Crystal  Space group  Theory  Remark  Result  lab value
NaY(PO$_4$)F  C2/m  HSE  -  electronic dielectric constant 2.68; refractive index 1.64; birefringence magnitude 0.030; below-bandgap Fresnel reflectance 0.058; electronic polarizability volume 8.25 Å³ per formula unit  -
BaPdF$_4$  I4/mcm  HSE  -  electronic dielectric constant 2.46; refractive index 1.57; birefringence magnitude 0.035; below-bandgap Fresnel reflectance 0.049; electronic polarizability volume 8.12 Å³ per formula unit  -
CaTi(BO3)2  R-3  HSE  -  electronic dielectric constant 3.54; refractive index 1.88; birefringence magnitude 0.190; below-bandgap Fresnel reflectance 0.094; electronic polarizability volume 11.4 Å³ per formula unit  -
Na3MoO4F  Pnma  HSE  -  electronic dielectric constant 2.36; refractive index 1.54; birefringence magnitude 0.011; below-bandgap Fresnel reflectance 0.045; electronic polarizability volume 9.90 Å³ per formula unit  -
SrGa$_2$Sb$_2$O$_7$  R32  HSE  -  electronic dielectric constant 3.29; refractive index 1.81; birefringence magnitude 0.141; below-bandgap Fresnel reflectance 0.084; electronic polarizability volume 21.0 Å³ per formula unit  -
pyrochlore Sn$_2$Ta$_2$O$_7$  -  HSE  -  electronic dielectric constant 6.31; refractive index 2.51; birefringence magnitude 0.000; below-bandgap Fresnel reflectance 0.185; electronic polarizability volume 22.9 Å³ per formula unit  -
MgCd$_4$Te$_5$  R3m  r2SCAN and r2SCAN+rVV10  -  electronic dielectric constant 6.89; ε$_{ionic}$ 2.81; refractive index 2.63; birefringence magnitude 0.029; below-bandgap Fresnel reflectance 0.201; electronic polarizability volume 54.4 Å³ per formula unit  -
LiSrB$_3$S$_6$  Cc  r²SCAN  -  electronic dielectric constant 4.07; ε$_{ionic}$ 2.91; refractive index 2.02; birefringence magnitude 0.370; below-bandgap Fresnel reflectance 0.114; electronic polarizability volume 28.1 Å³ per formula unit  -
NaClO$_3$  P2$_1$3  r²SCAN  -  electronic dielectric constant 2.32; ε$_{ionic}$ 2.77; refractive index 1.52; birefringence magnitude 0.000; below-bandgap Fresnel reflectance 0.043; electronic polarizability volume 5.11 Å³ per formula unit  electronic permittivity 2.26 (square of refractive index, labelled sodium D line), refractive index 1.5151 (G0_3, at 589 nm)
MgGaAlTe$_4$  I-4  HSE  -  electronic dielectric constant 6.90; refractive index 2.63; birefringence magnitude 0.050; below-bandgap Fresnel reflectance 0.201; electronic polarizability volume 35.5 Å³ per formula unit  -
LiOsO$_3$  R-3c  r2SCAN and HSE06  has imaginary modes  electronic dielectric constant 9.94; refractive index 3.15; birefringence magnitude 0.197; below-bandgap Fresnel reflectance 0.269; electronic polarizability volume 8.82 Å³ per formula unit; highest LO frequency of the IR-active modes 819 cm-1  -
CuNiP$_2$O$_7$  C2  r2SCAN+U and HSE06  -  electronic dielectric constant 3.17; ε$_{ionic}$ 8.32; refractive index 1.78; birefringence magnitude 0.076; below-bandgap Fresnel reflectance 0.079; electronic polarizability volume 11.7 Å³ per formula unit  -